DFT results

crystal	space group	case	method	remark	p-projected spin magnetization within the atom's PAW sphere [electrons]
Si2N2O	Cmc21	vacancy of N, charge +2, spin 1/2, about C1 symmetry, nucleus: O with 2 Si at 1.59 to 1.67 Å, 3.64 Å from the atom with the most spin	HSE06 hybrid DFT	this charge is never the stable one	0.022